Crystal	Symmetry	Case	Theory	Remark	Result
dimerized Si(100)-(2×1) surface saturated with one H atom per dimer atom	-	reaction Si-H* + HfCp2Cl2 → Si-Hf(C5H5)Cl2* + CpH (HfCp2Cl2 = dichlorobis(cyclopentadienyl)hafnium), simulation cell cross-section 1.18 nm²	HSE06-D3(BJ)//r2SCAN+rVV10	not checked against measurements	adsorbed-product state energy with respect to the isolated reactants 0.53 eV; E(separated products) − E(separated reactants) 0.60 eV; byproduct desorption energy, E_des 0.07 eV
clean Co(0001)	-	reaction Hf(NMe2)4 → C8H23HfN4* + H* (by C-H scission; Hf(NMe2)4 = tetrakis(dimethylamido)hafnium) at a full inhibitor layer of aniline (bound by aniline → C6H6N* + ½ H2; 2.0 per nm²), less one molecule per cell,, simulation cell cross-section 1.47 nm²	optB88-vdW//r2SCAN+rVV10	not checked against measurements; no path to this product was searched	adsorbed-product state energy with respect to the isolated reactants -1.53 eV
ordered Hf₀.₅Zr₀.₅O₂	#4	B-for-Zr substitution (B(Zr)), alloy with an ordered atomic arrangement	r2SCAN	-	unpaired-spin count for q = +3 0.0; unpaired-spin count for q = 0 1; unpaired-spin count for q = -1 0.0
YNi2B2C	I4/mmm	r2SCAN structure	r2SCAN + spin-orbit coupling + Boltzmann transport with a constant mean free path	the same calculation in r2SCAN missed its lab check	weak-field ordinary Hall coefficient at 295 K with the magnetic field along the a axis -2.73 ×10⁻¹⁰ m³/C; 295 K low-field ordinary Hall coefficient (B along c, electrons negative, holes positive) -2.12 ×10⁻¹⁰ m³/C; direction-averaged ordinary low-field Hall coefficient RH at 295 K (negative for electrons) -2.52 ×10⁻¹⁰ m³/C